Calculated properties

| Crystal | Case | Functional | Distance from the Zr atom to its nearest neighbour, Se (charge 0) [Å] | Displacement of the Zr atom from the lattice site (charge 0) [Å] | Distance from the Zr atom to its nearest neighbour, Se (charge -1) [Å] | Displacement of the Zr atom from the lattice site (charge -1) [Å] |
|---|---|---|---|---|---|---|
| 2H-MoSe2 | Zr replacing Mo | hybrid DFT (HSE06) | 2.60 | 0.02 | 2.60 | 0.04 |